DFT results

| Formula | Space group | Case | Functional | Formation enthalpy [eV] |
|---|---|---|---|---|
| ordered Si0.5Ge0.5 | Cm, No. 8 | neutral Ge vacancy (site 6 of 6), 36-atom cell, Ge-rich | MACE-MPA-0 (machine-learned potential) | 2.6 |
| AlInCu2O4 | P-3m1, No. 164 | neutral In vacancy, 32-atom cell, from the pure elements | DFT-PBEsol | 5.2 |